Simulation summary

β-Ga₂O₃ (010) surface without adsorbates, surface Ga atom (bonded to 3 O, and to N of the adsorbate; 0.1 Å below the adsorbate-free surface's top heavy atom) beside the adsorbed product of the step NH3 → NH2* + H* (NH3 dissociates at a bond to H), areal coverage of 0.73 per square nanometer
functional: r²SCAN ΔSCF on r²SCAN+rVV10 geometries
remark: its lab check passed, but had no case like this; the surface is metastable, as it has a lower form; its calibration, in a metal, may not carry over; the product may have lower forms
BE(Ga 2p3/2) relative to E_vac of the surface prior to adsorption (single-line experimental calibration): 1123.84 eV